{"compound": "unsupported (-111) nanosheet comprising 6 cationic layers of m-ZrO2 (P21/c)", "system": "bare, doped with 1 La for Zr and 1 F for O per 44 Å² cell, dopants in the middle layers", "method": "r2SCAN+rVV10", "remark": "not checked against measurements", "closest La···F contact distance [Å]": 2.41, "average change in bond vectors far from the dopants [Å]": 0.03}